Calculated properties

When W growth on W(110) by thermal ALD, half-cycle A: W(C₆H₆)₂, half-cycle B: N₂O (doses: 10 Pa for 2 s then 100 Pa for 10 s, with 5 s purges) is calculated with a mean-field microkinetic model on r2SCAN+rVV10//rev-vdW-DF2 (worse than guessing on published processes) (remark: this model missed its lab check; the model has no sink for the precursor's carbon, so any that stays limits growth; saturation is unsure, as dense layers rebuild the surface; no growth of W, with solid WO3 favoured; that may be false, as this functional puts deposition too far uphill; the lack of growth may be false, as a ligand can't leave in the model), the net W growth per cycle (100 °C) is 0.00 atoms/nm².